Simulation summary

crystal  space group  case  theory  remark  result
Hf3Zr2S10  C2/m  two-dimensional crystal, 2 ML  PET-MAD-S 1.6+D3(BJ) (machine-learned potential)  -  cleavage energy 0.3 J/m2
diiridium phosphide  Fm-3m  Se_P, 1/8 substitution  MS2  doubtful: it includes the strain energy of another functional's geometry  substitution energy 2.6 eV